Computed values

bare m-HfO₂(-111) surface, surface O atom (bonded to H and 2 Hf; 0.1 Å above the adsorbate-free surface's top heavy atom) beside reacted H2Se (split into HSe (on Hf) and H (on O)), coverage = 0.76/nm2 by r2SCAN+rVV10 (remark: other products may be lower) => bonded O–H distance 0.96 Å, O-Hf bond length (min) 2.17 Å, largest bond length d(O–Hf) 2.18 Å
hydroxyl-covered wurtzite-type ZnO(0001) bearing 5.6 bridge-bonded OH groups per square nanometer, surface O atom (bonded to H and Zn, and to Al of the adsorbate; 0.7 Å above the adsorbate-free surface's top heavy atom) beside reacted AlEt3 (split into C4H10Al (on O) and C2H5 (on Zn)), coverage = 0.92/nm2 by r2SCAN+rVV10 (remark: the slab has an unscreened polarization field; other products may be lower) => bonded O–H distance 0.96 Å, bonded O–Zn distance 2.01 Å, O(surface)-Al(adsorbate) bond distance 1.81 Å
hydroxylated rutile SnO₂(110) slab, 4.7 terminal OH and 4.7 μ-OH per nm², surface O atom (bonded to H and Sn, and to Ga of the adsorbate; level with the adsorbate-free surface's top heavy atom; one of 2 alike) beside the adsorbed product of the step O-H* + O-GaMe2* → (O)2GaMe* + CH4 (earlier: GaMe3 binds at O-H and loses Me as CH4), coverage = 0.78/nm2 by r2SCAN+rVV10 (remark: the product may have lower forms) => bonded O–H distance 0.97 Å, bonded O–Sn distance 2.08 Å, O(surface)-Ga(adsorbate) bond distance 2.05 Å
hydroxylated (111)-oriented slab of bixbyite In₂O₃ with 3.4 bridged OH groups per nm², surface O atom (bonded to H and 3 In; 0.8 Å below the adsorbate-free surface's top heavy atom) beside reacted acetic acid (split into C2H3O2 (on In) and H (on O)), coverage = 0.56/nm2 by r2SCAN+rVV10 (remark: other products may be lower) => bonded O–H distance 0.97 Å, O-In bond length (min) 2.25 Å, largest bond length d(O–In) 2.31 Å
bare (111) face of Cu₂O, surface O atom (bonded to H and 3 Cu; donating an H bond to O; 0.2 Å below the adsorbate-free surface's top heavy atom) beside reacted CF3COOH (split into C2F3O2 (on Cu) and H (on O)), coverage = 0.81/nm2 by r2SCAN+rVV10 (remark: another termination may be more stable; the surface is metastable, as it has a lower form; includes a rearrangement of the slab; other products may be lower) => bonded O–H distance 1.04 Å, O-Cu bond length (min) 1.84 Å, largest bond length d(O–Cu) 1.89 Å, donated H-bond length (H···O) 1.45 Å
OH-terminated m-ZrO₂(001) (7.5 bridging OH nm⁻²), O atom (in C7H12HfNO; bonded to H and Hf, and to Zr of the surface) of the adsorbed product of the step O-Hf(C5H5)(NMe2)2* + H2O → O-Hf(C5H5)(NMe2)(OH)* + HNMe2 (earlier: HfCp(NMe2)3 binds at O-H and loses NMe2 as HNMe2), coverage = 0.93/nm2 by r2SCAN+rVV10 (remark: the product may have lower forms) => bonded O–H distance 0.96 Å, bonded O–Hf distance 2.07 Å, O–Zr bond length to the surface 2.27 Å, height above the topmost non-hydrogen atom of the adsorbate-free surface 0.8 Å